β-Ga$_2$O$_3$ (No. 12), gallium-site copper, on the Ga site with 6 O neighbours at a mean 2.00 Å, net spin 2 μB at charge 0 and 1 μB at charge -1 by HSE06 + one-dimensional multiphonon theory (remark: the host also self-traps holes; other routes probably dominate; such values missed their lab check badly, and real capture can be far faster) → hole capture cross-section σ$_p$ at 300 K via direct multiphonon emission, defect charge q = -1 before capture 1.8e-17 cm², hole capture cross-section σ$_p$ at 150 K via direct multiphonon emission, defect charge q = -1 before capture 1.1e-17 cm², hole capture cross-section σ$_p$ at 450 K via direct multiphonon emission, defect charge q = -1 before capture 4.4e-17 cm², C$_p$ (300 K, direct multiphonon capture, defect charge q = -1 before capture) 1.1e-10 cm³/s, activation energy of the hole capture cross section near 300 K for charge state -1 0.04 eV
monoclinic ZrO$_2$, zirconium-site calcium, net spin 0 μB at charge 0 and 1 μB at charge -1 by HSE06 + one-dimensional multiphonon theory (remark: one charge is never the lowest (negative U); the carrier changes its orbital on the way; one vibration describes it poorly; from an extrapolated curve; such values missed their lab check badly, and real capture can be far faster) → electron capture cross section by direct multiphonon emission at 300 K for the defect in charge state 0 5.7e-16 cm², electron capture cross section by direct multiphonon emission at 150 K for the defect in charge state 0 6.9e-16 cm², electron capture cross section by direct multiphonon emission at 450 K for the defect in charge state 0 5.4e-16 cm², direct multiphonon electron capture coefficient at 300 K for the defect in charge state 0 3.8e-09 cm³/s, activation energy of the electron capture cross-section near 300 K, charge state 0 0.00 eV
c-Si, yttrium interstitial defect, net spin 1 μB at charge +2 and 2 μB at charge +1 by r2SCAN + one-dimensional multiphonon theory with HSE06 coupling (remark: the spin is unsure; from an extrapolated curve; other routes probably dominate; such values missed their lab check badly, and real capture can be far faster) → hole capture cross-section σ$_p$ at 300 K via direct multiphonon emission, defect charge q = +1 before capture 1.7e-21 cm²
wurtzite GaN (No. 186), pair made of gallium-site boron and a vacant gallium site, net spin 3 μB at charge 0 and 2 μB at charge -1, in a metastable form at charge -1 by HSE06 + one-dimensional multiphonon theory (remark: the spin is unsure; from an extrapolated curve; other routes probably dominate; such values missed their lab check badly, and real capture can be far faster) → hole capture cross-section σ$_p$ at 300 K via direct multiphonon emission, defect charge q = -1 before capture 4.7e-19 cm², hole capture cross-section σ$_p$ at 150 K via direct multiphonon emission, defect charge q = -1 before capture 4.5e-19 cm², hole capture cross-section σ$_p$ at 450 K via direct multiphonon emission, defect charge q = -1 before capture 8.4e-19 cm², C$_p$ (300 K, direct multiphonon capture, defect charge q = -1 before capture) 4.7e-12 cm³/s, activation energy of the hole capture cross section near 300 K for charge state -1 0.02 eV
β-Si$_3$N$_4$, pair made of silicon-site magnesium and a vacant nitrogen site, on the N site with 3 Si neighbours at a mean 1.73 Å, net spin 1 μB at charge 0 and 0 μB at charge -1 by HSE06 + one-dimensional multiphonon theory (remark: one charge is never the lowest (negative U); the carrier changes its orbital on the way; from an extrapolated curve; near or past the s-wave limit, so it only shows fast capture; such values missed their lab check badly, and real capture can be far faster) → hole capture cross-section σ$_p$ at 300 K via direct multiphonon emission, defect charge q = -1 before capture 4.2e-14 cm², hole capture cross-section σ$_p$ at 150 K via direct multiphonon emission, defect charge q = -1 before capture 7.7e-14 cm², hole capture cross-section σ$_p$ at 450 K via direct multiphonon emission, defect charge q = -1 before capture 2.9e-14 cm², C$_p$ (300 K, direct multiphonon capture, defect charge q = -1 before capture) 4.8e-07 cm³/s, activation energy of the hole capture cross section near 300 K for charge state -1 -0.02 eV
monoclinic HfO2 (P21/c), S on O's site, on the O site with 3 Hf neighbours at a mean 2.08 Å, net spin 0 μB at charge +8 and 1 μB at charge +7 by DD-r2SCAN + one-dimensional multiphonon theory with HSE06 coupling (remark: it has rearranged away from the named sites; the same atoms are lower as another defect; one charge is never the lowest (negative U); an unsure charge correction; the carrier changes its orbital on the way; one vibration describes it poorly; from an extrapolated curve; near or past the s-wave limit, so it only shows fast capture; such values missed their lab check badly, and real capture can be far faster) → electron capture cross section by direct multiphonon emission at 300 K for the defect in charge state +8 2.8e-13 cm²
4H-SiC, pair made of silicon-site titanium and a vacant carbon site, on the hexagonal site of C and the quasi-cubic site of Si, net spin 1 μB at charge +1 and 0 μB at charge 0 by HISS + one-dimensional multiphonon theory with HSE06 coupling (remark: the spin is unsure; a lower electronic state was found; such values missed their lab check badly, and real capture can be far faster) → hole capture cross-section σ$_p$ at 300 K via direct multiphonon emission, defect charge q = 0 before capture 3.1e-21 cm²
zinc-blende InP (F-43m), Au on In's site, net spin 3 μB at charge +1 and 2 μB at charge 0 by HISS + one-dimensional multiphonon theory with HSE06 coupling (remark: the spin is unsure; such values missed their lab check badly, and real capture can be far faster) → hole capture cross-section σ$_p$ at 300 K via direct multiphonon emission, defect charge q = 0 before capture 2.8e-14 cm²